Simulation summary

| Compound | System | Functional | Remark | Result |
|---|---|---|---|---|
| Si dangling bond (backed by two C and one N) with added NH2 near the interface of nitrided SiO2 on 4H-SiC(11-20) | depth 0.7 Å in 4H-SiC, interface 1 | r²SCAN | one site in one model; its depth differs with its charge; this method missed its lab check | r(N-H) at charge 0 1.006 angstrom; ωe of the N-H stretch, charge state 0 3629 cm^-1; anharmonic N-H stretch wavenumber, charge state 0 3487 cm^-1; harmonic N-D stretch wavenumber at charge state 0 2651 cm^-1; anharmonic N-D stretching frequency, charge state 0 2575 cm^-1 |
| amorphous Ga2O3 | O atom (neighbours Ga at 1.87 Å (which has 4 O), Ga at 1.87 Å (4 O), Ga at 2.10 Å (4 O); 2.22 Å from the defect) at an O vacancy holding one H (charge -1; as H on metal; the missing O was bonded to 3 Ga; nearest metals Ga at 2.0 Å, Ga at 2.0 Å, Ga at 2.6 Å, Ga at 2.7 Å and Ga at 3.0 Å) | HSE06 ΔSCF on r2SCAN geometries | not checked against measurements; a learned potential made the glass; metals trap two of the electrons; without the cell's charged background, about 0.2 eV higher per unit of positive charge | ΔBE(O 1s) relative to the O mean in the defect-free film -0.72 eV |
| C54-TiSi2(111) surface step Ti(CH3)Cl3(a) → Ti(CH3)Cl2(a) + Cl(a) (Si-terminated, 8.8 CH3/nm² preadsorbed) | in-plane cell area 1.36 nm² | RPBE//rev-vdW-DF2 | the surface itself rearranges; an adsorbed state may be short-lived; it may split as it lands; the barrier may be too high, as the path starts above the reactants' lowest state; the layer rearranges into a higher form than its reference, and a lower one may exist; may include a further rebuilding of the surface; the reactant is unbound in this method, so this means little | activation barrier relative to the adsorbed reactant 3.43 eV |
| gaseous W(CO)5(thf)⁻ | doublet, in loosely held pieces, anion of: pentacarbonyl(tetrahydrofuran)tungsten | ωB97X-D3(BJ) | - | shortest d(W–C) 1.952 angstrom |
| amorphous HfO2 with 6.7 F per nm² | O atom (bonded to H and C, and to Hf of the surface; donating an H bond to F) of intact adsorbed MeOH, coverage 0.84 per nm² | r2SCAN+rVV10 | one small patch, and a learned potential made the glass; the surface is metastable, as it has a lower form; a bond of the surface opens | O-H bond distance 0.98 angstrom; O-C bond distance 1.44 angstrom; O–Hf bond length to the surface 2.21 angstrom; hydrogen-bond distance from the donated H to the F acceptor 1.64 angstrom; vertical offset Δz from the highest non-H atom of the pre-adsorption surface -0.6 angstrom |
| reaction MoO2(acac)2* + O* → MoO2(CH3C(O)CC(CH3)O)(acac)* + OH* on Mo(110) precovered with 9.1 O per nm² | 1.75 nm² cell, acac: acetylacetonate | harmonic transition-state theory on rev-vdW-DF2 | this method missed its lab check on clean surfaces' barriers; may be too fast, as any rise to the separated fragments isn't counted | common logarithm of the rate constant of the forward reaction in s⁻¹ per site, at 200 °C and unit coverages -2.4; common logarithm of the rate constant of the forward reaction in s⁻¹ per site, at 300 °C and unit coverages 0.3; common logarithm of the rate constant of the forward reaction in s⁻¹ per site, at 400 °C and unit coverages 2.2 |
| Ta(CH3)3Cl2* + H* → Ta(CH3)3Cl* + HCl* at the Si-terminated (10-12) facet of TaSi2 with 13.8 H per nm² already preadsorbed | in-plane cell area 1.53 nm² | optB88-vdW//rev-vdW-DF2 | the same calculation in rev-vdW-DF2 missed its lab check on clean surfaces' barriers; the layer rearranges into a higher form than its reference, and a lower one may exist; it binds differently on the clean surface | difference in gas-referenced transition-state energy between the covered and clean surfaces (covered − clean) 1.44 eV |
| H adatom on Rh(111) precovered with 1.3 hexafluoroacetylacetonate per nm² | 1.57 nm² cell, hfac: hexafluoroacetylacetonate | rev-vdW-DF2 | - | sum of net atomic Bader charges over the adsorbate -0.16 e; change in surface work function after adsorption -0.01 eV; highest unscaled harmonic adsorbate frequency ω_max 1095 cm^-1 |
| bare MgO(100) | etch step CF4(g) → CF3 (on 1 Mg and 1 O) + F (on 1 Mg), with the surface's Mg-O parted (CF4 breaking its C-F bond), 1.41 nm² cell | HSE06-D3(BJ)//r2SCAN+rVV10 | - | computed initial thin-slab band gap including surface states 4.87 eV; energy of the highest occupied state of the initial slab, referenced to vacuum -6.11 eV; vacuum-aligned LUMO level of the starting slab -1.24 eV; computed thin-slab bandgap (transition state, surface states included) 4.64 eV; computed HOMO–LUMO gap of the thin slab with the reaction products adsorbed, including surface states 4.92 eV |
| YAG (YAG) | Be dopant on an Al site, Wyckoff position 24d, coordinated by 4 O at an average distance of 1.77 Å | r²SCAN | this charge state isn't settled | Be site-projected magnetic moment inside the PAW augmentation sphere, defect charge +2 -0.01 Bohr magnetons |
| surface reaction Ir(CH2CHCH2)(CO)3* + O* ⟶ Ir(CH2CHCH2)(CO)2* + CO2* on the Ir(100) slab | - | r2SCAN+rVV10//rev-vdW-DF2 | this method puts whole depositions too far uphill | ΔE_rxn (species adsorbed separately) 0.39 eV |
| Cu_Al substitutional defect at the coincidence interface between IrAl(110) and O-terminated SiO2(0001) (α-quartz) | areal solute density 1/1.27 nm⁻², commensurate 10:6 surface cells, θ = 0°, ε(SiO2) = 1.4%, -0.6% | GGA-PBEsol | the same calculation in r2SCAN missed its lab check; an idealized interface, with no sites tried inside the SiO2; the partner has distorted; the conductor would break within itself first; the fracture surfaces are metastable; the bare oxygen-rich face may have a lower form | effect of solute on work of separation, per solute atom, Rice-Wang (positive = cohesion-enhancing, negative = embrittling), IrAl-side fracture surface carrying the solute -0.97 eV |